First-principles data

| Compound | Symmetry | System | Method | Remark | Result |
|---|---|---|---|---|---|
| *CHNH → *HCN + *H on NiAl(100) (Al-terminated) | - | - | RPBE//rev-vdW-DF2 | not checked against measurements | reaction energy with each species adsorbed separately 0.50 eV |
| diamond-cubic Ge | Fd-3m | C on Ge's site next to N on Ge's site, at the measured lattice, charge 0, C3v symmetry | RPBE | the cell may be too small | mean bond length d_C–Ge from the defect C to its 3 nearest Ge atoms (64-atom host supercell, 1×1×1 k-mesh) 1.967 Å; mean bond length d_N–Ge from the defect N to its 3 nearest Ge atoms (64-atom host supercell, 1×1×1 k-mesh) 1.961 Å |
| single hydrogen atom on the (100) face of tungsten | - | - | transition-state theory on PBEsol with r2SCAN+rVV10's prefactor | the same calculation in r2SCAN+rVV10 missed its lab check on barriers | k_hop per path along the easiest direction (T = 25 °C) 4.8e+06 s⁻¹; k_hop per path along the easiest direction (T = 100 °C) 1.1e+08 s⁻¹; k_hop per path along the easiest direction (T = 250 °C) 3.8e+09 s⁻¹; k_hop per path along the easiest direction (T = 400 °C) 2.9e+10 s⁻¹ |
| reaction C6H6* → cyclo[CCHCHCHCHCH]* + H* on Mo/Si-terminated tetragonal MoSi2(110) | - | - | r2SCAN+rVV10//rev-vdW-DF2 | the same calculation in rev-vdW-DF2 missed its lab check | forward barrier Ea,fwd, referenced to the adsorbed reactant 0.80 eV; Ea,app (from the gas-phase reactant) -0.01 eV |
| glassy Ga₂O₃ | - | O atom (bonded to 3 Ga; 3.75 Å from the defect) at an O vacancy (charge 0; the missing O was bonded to 3 Ga; nearest metals Ga at 1.4 Å, Ga at 1.5 Å, Ga at 2.3 Å, Ga at 3.3 Å and Ga at 3.3 Å) | r²SCAN | such values missed their lab check; a learned potential made the glass | NQCC C_Q for ¹⁷O 4.18 MHz; quadrupolar asymmetry 0.11 |
| B(NH₂)₂–NHB(NH₂)₂ cluster model of boron nitride with its B–N bond cleaved by HF plus H₃O⁺ in aqueous solution | - | extra explicit H2O: 3, etchant: 1 mol/L, preassociated, mechanism: associative | LC-ωPBE-D3(BJ)/SMD//B3LYP-D4 | this method missed its lab check; the change with temperature is unreliable; probably overstates the barrier, as another protonated group would leave first | log10(k_Eyring/s⁻¹) per bond at 80 °C with 1 mol/L pre-associated etchant 0.7 |
| CF adsorbate on the (101) surface of α-cristobalite SiO₂ bearing 2.4 Me3SiO– and 2.4 OH groups per nm² | - | coverage 0.61 per nm², reacted: C2H3F (with CH3 from the surface, on Si) | rev-vdW-DF2//r2SCAN+rVV10 | not checked against measurements; one of several forms of this termination; other products may be lower | ΔE_ads, reactive, from the gas phase (exothermic < 0) -3.19 eV |
| isolated Cu atom on Ru(0001) precovered with 1/4 monolayer of N | - | - | transition-state theory on r2SCAN+rVV10 | not checked against measurements; the slab's magnetism may be an artefact; the added element's arrangement is assumed; the prefactor is assumed, and may be tenfold off; only a scale, as the barrier is under 3 kT | k_hop per path along the easiest direction (T = 400 °C) 8.9e+11 s⁻¹ |
| clean InP(110) surface | - | Si atom (bonded to N and 3 C; one of 2 alike) of intact adsorbed SiMe3(NHSiMe3), surface coverage 0.68 nm⁻² | r2SCAN ΔSCF on r2SCAN+rVV10 geometries | not checked against measurements | ΔEB(Si 2p3/2) vs. gas-phase SiMe3(NHSiMe3) Si bonded to N and 3 C 0.20 eV; initial-state part of the Si 2p3/2 shift (relative to Si bonded to N and 3 C in gaseous SiMe3(NHSiMe3)) 1.57 eV; final-state (screening) part of the Si 2p3/2 shift (relative to Si bonded to N and 3 C in gaseous SiMe3(NHSiMe3)) -1.37 eV |
| chd adsorbed on Ir(111) precovered with 6.8 Cl per nm² | - | 1.03 nm² cell, chd: 1,3-cyclohexadiene | rev-vdW-DF2 | - | sum of net atomic Bader charges over the adsorbate 0.03 e; adsorbate-induced work function change -0.33 eV; harmonic ν_max of the adsorbate 3052 cm^-1 |
| CHF₃ on clean monoclinic HfO₂(001) | - | molecular adsorbate, areal density 0.95 nm⁻² | RPBE-D3//r2SCAN+rVV10 | not checked against measurements; the surface is metastable, as it has a lower form; a bond of the surface opens | energy of adsorption, negative when adsorption is favorable -0.12 eV |
| Si-H bond of Si(SiH₃)₂F-H, a cluster model of Si, cleaved in water by OH⁻ with N(CH₃)₄⁺ | - | extra explicit H2O: 3, etchant: 1 mol/L, preassociated, mechanism: associative | r2SCAN-D4/SMD//B3LYP-D4 | this method missed its lab check; no saddle was found, so a constrained structure stands in for it | free energy of TS1 (Si–O formation with H transfer) relative to the isolated reactants at 25 °C 23.9 kJ/mol |
| a shorted capacitor of tetragonal (P4mm) BaTiO3 (001) between Pt(001) electrodes | - | 17 cation planes thick, ending in BaO, fcc Pt strained to fit the film, abrupt single-domain model, with Ca in place of all the outermost cations at its top interface, polarized away from the top interface | r2SCAN+rVV10 | the same calculation in HSE06 missed its lab check | n-type SBH (polarization away from the interface) 0.91 eV; EC − EF at the interface that the polarisation points towards 1.13 eV; Φp (P pointing away from the interface) 1.32 eV; p-type Schottky barrier with polarisation pointing towards the interface 1.10 eV |
| reactant complex of the gas-phase addition MoOCl4 + SiH3N(CH3)2 → Mo(N(CH3)2)(SiH3O)Cl4 | - | in the singlet electronic state | PW6B95-D3(BJ)//ωB97X-D3(BJ) | not checked against measurements | enthalpy relative to the separated reactants at 298 K -35.3 kJ/mol |
| C on Si's site with added H near the interface of nitrided SiO2 on the polar faces of 4H-SiC | - | 3.2 Å inside 4H-SiC at interface 1 with nitrided SiO₂ (Si face, (0001)) | r²SCAN | one site in one model; the passivant doesn't stay bonded at the defect; not checked against measurements | E_bind of H (isolated-atom reference, positive = stable against loss of the atom), same charge +1 with and without the atom 3.77 eV; E_bind of H (isolated-atom reference, positive = stable against loss of the atom), same charge 0 with and without the atom 2.92 eV; H binding energy Eb (vs. free atom, positive = bound, EF at the 4H-SiC VBM) 3.77 eV; BE w.r.t. free H atom (positive = bound, midgap EF in 4H-SiC) 2.92 eV |
| H/Si(110) (H-capped everywhere but the reacting site) | - | band of the rock of SiH2 bonded to Cl and Ge (one mode per cell) at the reacting site after the step SiH2Cl2(g) → SiH2Cl* + Cl* (at two bonded surface atoms (bare Si and bare Ge)), slab model with a cell area of 1.3 nm² | r2SCAN+rVV10 | the product may have lower forms | harmonic vibrational frequency 475 cm^-1; vibrational wavenumber in the harmonic approximation with hydrogen exchanged for deuterium 369 cm^-1 |
| wurtzite gallium(III) nitride | P6₃mc, #186 | As dopant on a N site complexed with a native N interstitial (As_N–Nᵢ), net spin moment: 0 μB for charge +1, 1 μB for charge 0, metastable defect configuration for charge +1 | HISS | the pair isn't bound at some charges; such values missed their lab check | vertical transition energy for radiative electron capture, initial charge state +1 1.77 eV; vertical optical transition energy for electron ionization at q = 0 2.81 eV; Eem for hole capture at q = 0 (vertical, if radiative) 1.25 eV; vertical photoionisation energy for hole release from charge state +1 2.29 eV |
| the gas-phase oxidative addition Mo(EtCp)2 + Si2H6 → Mo(EtCp)2(SiH3)2 | - | - | transition-state theory with Eckart tunneling on r2SCAN-D4//ωB97X-D3(BJ) | the same calculation in ωB97M-V missed its lab check on rates; needs a change of spin, so may be far slower; may be far slower at low pressure; a path in another spin may be far faster | log10 of the high-pressure-limit rate constant (cm³ molecule⁻¹ s⁻¹) for the triplet pathway at 100 °C -20.4; log10 of the high-pressure-limit rate constant (cm³ molecule⁻¹ s⁻¹) for the triplet pathway at 200 °C -19.3; log10 of the high-pressure-limit rate constant (cm³ molecule⁻¹ s⁻¹) for the triplet pathway at 300 °C -18.5; log10 of the high-pressure-limit rate constant (cm³ molecule⁻¹ s⁻¹) for the triplet pathway at 400 °C -18.0 |
| ZnSe (F-43m) with I on 6.25% of the Se sites (1.4×10²¹ cm⁻³) | - | periodic array of neutral dopants, at the undoped r2SCAN lattice, no spin-orbit coupling | r²SCAN | the same calculation in HSE06 missed its lab check | calculated Eg(doped) − Eg(undoped), taken between host-like band edges 0.047 eV |
| amorphous gallium zinc oxide with an atomic Ga:Zn ratio of 1:1 | - | Zn atom (bonded to 5 O; to 4 O without the defect; 2.56 Å from the defect) at interstitial H (charge -1; as a hydroxyl; nearest metals Zn at 2.6 Å, Ga at 2.6 Å, Zn at 2.7 Å, Zn at 2.8 Å and Ga at 2.9 Å) | HSE06 on r2SCAN geometries | such values missed their lab check; a learned potential made the glass; metals trap two of the electrons | ⁶⁷Zn NQCC (C_Q) -22.8 MHz |
| wurtzite CdS (P63mc) with Br on 6.25% of the S sites (1.2×10²¹ cm⁻³) | - | periodic array of neutral dopants, at the undoped r2SCAN+rVV10 lattice, no spin-orbit coupling | HSE06 on r2SCAN geometries | this method missed its lab check | calculated electron-induced band gap change in the pristine host (jellium model, equal carrier density) -0.145 eV; increase in the optical gap ΔEg,opt (undoped host, equal electron density in jellium) 1.536 eV; optical mass m_opt with the donors replaced by host atoms and jellium at the same free-electron count 0.469 m_e; bare plasma energy of the jellium-doped host at the same electron density 1.92 eV |
| gaseous TiEt4 | - | name: tetraethyltitanium | ωB97M-V//ωB97X-D3(BJ) | - | cation energy change on optimisation from the neutral molecule's geometry (cation isomerises) -1.22 eV; E(anion//anion) − E(anion//neutral) -0.43 eV |
| MgZnO₂ | Pmc2₁, #26 | Be dopant on a Zn site (BeZn), ordered alloy, chemical potentials referenced to the elemental phases | rev-vdW-DF2 with HSE06 band edges | not checked against measurements | defect formation energy at mid-gap -2.28 eV; stable charge state q at midgap EF 0.00 e |
| α-aluminium oxide | - | Pd dopant on an Al site (PdAl), charge -2, spin 1/2, about C1 symmetry, nucleus: O with 3 Al at 1.77 to 1.88 Å and 1 Pd at 2.43 Å, 2.43 Å from the atom with the most spin | r2SCAN on HSE06 geometries | - | quadrupolar coupling constant χ of oxygen-17 3.10 MHz; integrated spin magnetization in the atom's Voronoi volume 0.008 electrons |
| 1L TiOBr₂ (NbOI₂-type) with a neutral 180° domain wall | - | started between two chains, two walls per 2 cells | r2SCAN+rVV10 | not checked against measurements; the wall may be at a saddle, and functionals differ widely | domain-wall energy per unit length (negative when stripes are favoured) 0.09 meV/Å; ratio of the peak polar displacement between domain walls to that of the monodomain layer 1 |
| SiH₄ adsorbate on the Si termination of HfSi(210) (axis convention b < c < a) | - | - | RPBE//rev-vdW-DF2 | the same calculation in rev-vdW-DF2 missed its lab check on binding energies | harmonic ΔG_ads at 200 °C, 10 Pa 0.60 eV; harmonic ΔG_ads at 300 °C, 10 Pa 0.84 eV; harmonic ΔG_ads at 400 °C, 10 Pa 1.07 eV |
| LaAlO₃ with an amorphous structure | - | one Kr atom, at the TS, bottleneck of one cell, d(center–nearest atom) = 1.93 Å in the unperturbed host, guest–host d_min = 2.66 Å for Kr···O | r2SCAN+rVV10 | a learned potential made the glass; bonds of the glass change | highest harmonic frequency from the guest-only partial Hessian 240 cm^-1; rigid-host harmonic frequency ω of guest mode 2 (in descending order of frequency) 140 cm^-1 |
| monoclinic ZrO₂(-111) hydroxylated to 4.5 bridged OH groups/nm² | - | I atom (bonded to C, and to Zr of the surface) of intact adsorbed EtI, surface coverage 0.75 nm⁻² | HSE06 ΔSCF on r2SCAN+rVV10 geometries | not checked against measurements | core-level I 3d5/2 binding-energy shift (relative to I bonded to C in gaseous EtI) -0.61 eV |
| amorphous In-Ga oxide (In:Ga = 2:1) | - | In atom (bonded to 6 O; 2.64 Å from the defect) at interstitial H (charge -1; as a hydroxyl; nearest metals In at 2.4 Å, Ga at 2.4 Å, In at 2.6 Å, In at 2.6 Å and In at 3.1 Å) | r²SCAN | not checked against measurements; a learned potential made the glass; metals trap two of the electrons, and in HSE06 such forms are almost never as stable as charge +1; includes a lasting rearrangement of the glass; without the cell's charged background, about 0.2 eV higher per unit of positive charge; with the core hole its sign may differ | initial-state In 1s binding energy relative to the average for indium in the defect-free film 0.20 eV; initial-state In 1s core-level binding energy shift relative to the same atom in the defect-free structure 0.06 eV |
| W monomer on Mo(110) with a quarter of the first-layer atoms replaced by Ga | - | - | transition-state theory on r2SCAN+rVV10 | not checked against measurements; the added element's arrangement is assumed; the prefactor is assumed, and may be tenfold off | per-path rate constant for adatom exchange with a surface atom at 25 °C 6.4e-07 s⁻¹; per-path rate constant for adatom exchange with a surface atom at 100 °C 0.0032 s⁻¹; per-path rate constant for adatom exchange with a surface atom at 250 °C 51 s⁻¹; per-path rate constant for adatom exchange with a surface atom at 400 °C 11000 s⁻¹ |
| TiSi₂ (titanium disilicide) | Fddd, #70 | diffusion of interstitial P, stable configuration: substitutional P plus the Si it ejects, parallel to [100], the direction of highest diffusivity, shortest cell edge a, longest c | RPBE + harmonic transition-state theory on rescaled r2SCAN geometries and vibrations | not checked against measurements; the lowest interstitial has a host atom off its site, which may take a high barrier to reach; in the undisturbed crystal it would dissolve less, bind to vacancies more strongly and perhaps move faster; one saddle of the network is mostly a move of host atoms, with an assumed prefactor; an unconverged hop may be higher; most of the impurity would be trapped at vacancies, so a measured diffusivity would be lower | base-10 logarithm of the diffusivity D (m²/s) at 100 °C -12.8; base-10 logarithm of the diffusivity D (m²/s) at 400 °C -10.8; base-10 logarithm of the diffusivity D (m²/s) at 800 °C -10.0; diffusion activation energy Q (from the slope of the Arrhenius plot at 400 °C) 0.30 eV |
| GeSe with an amorphous structure | - | reaction Ge-Ge + HF → Ge-F + H-Ge of one molecule with one Ge-Ge bond, breaking one 2.59 Å bond picked to give a low-energy transition state, where the target Ge bonds to 2 Se and 1 Ge and the outgoing Ge to 3 Se and 1 Ge, making angles of 107°, 116° and 122° with the bond being broken | r2SCAN+rVV10 | this method missed its lab check on reaction energies; a learned potential made the glass | ΔG_rxn (25 °C, each gas at 1 bar) 0.12 eV; ΔG_rxn (400 °C, each gas at 1 bar) 0.64 eV; ΔG_rxn (900 °C, each gas at 1 bar) 1.30 eV |